alpha-BeSO4 was studied in DFT (r2SCAN), where its isochoric specific heat at 298 K equals 0.793 J/(g K). Within r²SCAN+U, Ni2InSbO6 in R3, No. 146 (temp. 300 K) is found to have a lattice thermal conductivity (a) of 13 W/(m K), a lattice thermal conductivity (b) of 13 W/(m K) and a lattice thermal conductivity (c) of 14 W/(m K).